First-principles data

Task: estimate the EAM (force field) result for WCo5Pt6 (010) (space group Cmmm) (17.0 Å thick film).
Answer: E_surf 2.3 J/m²

Task: estimate the N12 result for TiRuRhIn (110) (space group F-43m) (8.8 Å thick film) (remark: doubtful: it includes the strain energy of another functional's geometry).
Answer: E_surf 2.0 J/m²

Task: estimate the HISS result for AgSn5Sb4 (100) (space group I4/mmm) (12.0 Å thick film) (remark: doubtful: it includes the strain energy of another functional's geometry).
Answer: E_surf 0.2 J/m²

Task: estimate the r²SCAN result for the (001) surface of GdLuO3 (space group Pnma) (5.6 Å film) (remark: doubtful: it includes the strain energy of another functional's geometry).
Answer: E_surf 1.4 J/m²

Task: estimate the LDA result for Ca3Zn2Si4 (110) (space group C2/m) (7.7 Å thick film) (remark: doubtful: it includes the strain energy of another functional's geometry).
Answer: E_surf 1.2 J/m²

Q: What does PET-MAD-S 1.6 (machine-learned potential) give for the (11-20) surface of KInH (space group R-3m) (7.6 Å film)?
A: The E_surf is 0.4 J/m².

Q: What does MACE-MPA-0 (machine-learned potential) give for PdAu3In (001) (space group Cmcm) (7.9 Å thick film)?
A: The E_surf is 0.9 J/m².

Task: estimate the GGA-PBEsol result for CoNi2Zn (100) (space group I4/mmm) (3.5 Å thick film).
Answer: E_surf 2.2 J/m²

Task: estimate the BLYP result for SrPbSe2 (110) (space group P4/mmm) (12.3 Å thick film) (remark: doubtful: it includes the strain energy of another functional's geometry).
Answer: E_surf 0.1 J/m²

Q: What does r²SCAN give for Sc2PBi (11-20) (space group P63/mmc) (7.6 Å thick film)?
A: The E_surf is 1.1 J/m².

Task: estimate the AM05 result for Sc2PdAg (110) (space group Fm-3m) (9.4 Å thick film).
Answer: E_surf 1.4 J/m²

Task: estimate the vdW-DF-cx result for PdCu2 (001) (space group I4/mmm) (8.9 Å thick film) (remark: doubtful: it includes the strain energy of another functional's geometry).
Answer: E_surf 2.2 J/m²

Task: estimate the GGA-PBEsol result for the (10-10) surface of Mg3IrGa3Ge2 (space group P-62m) (17.7 Å film).
Answer: E_surf 0.9 J/m²

Task: estimate the HSE result for V3W3Mo2 (010) (space group Immm) (10.9 Å thick film) (remark: doubtful: it includes the strain energy of another functional's geometry).
Answer: E_surf 3.3 J/m²

Task: estimate the r²SCAN result for the (100) surface of Ruddlesden-Popper Sr2TiO4 (space group I4/mmm) (3.9 Å film).
Answer: E_surf 0.9 J/m²

Q: What does HSE give for BaCuBiAs (100) (space group P4/nmm) (10.9 Å thick film) (remark: doubtful: it includes the strain energy of another functional's geometry)?
A: The E_surf is 0.6 J/m².

Task: estimate the r²SCAN result for BeCdSe2 (100) (space group Pna21) (6.7 Å thick film).
Answer: E_surf 0.4 J/m²

Q: What does r²SCAN+rVV10 give for TiV3 (001) (space group Cmcm) (8.4 Å thick film)?
A: The E_surf is 2.5 J/m².

Q: What does optB88-vdW give for the (11-20) surface of PbSnSe2 (space group R-3m) (8.5 Å film) (remark: doubtful: it includes the strain energy of another functional's geometry)?
A: The E_surf is 0.4 J/m².

Q: What does r²SCAN give for In2SbSe (110) (space group P4/mmm) (14.8 Å thick film)?
A: The E_surf is 0.2 J/m².

Task: estimate the r²SCAN result for IrRhCoCu (11-20) (space group P3m1) (5.3 Å thick film) (remark: doubtful).
Answer: E_surf 2.5 J/m²

Q: What does LDA give for LaCN2F (100) (space group Cmcm) (5.8 Å thick film) (remark: doubtful: it includes the strain energy of another functional's geometry)?
A: The E_surf is 1.0 J/m².

Q: What does HSE give for Pd2CuIn (100) (space group I4/mmm) (10.1 Å thick film) (remark: doubtful: it includes the strain energy of another functional's geometry)?
A: The E_surf is 1.3 J/m².

Task: estimate the HSE result for NbRu3Ge2 (110) (space group P4/mmm) (8.5 Å thick film) (remark: doubtful: it includes the strain energy of another functional's geometry).
Answer: E_surf 1.7 J/m²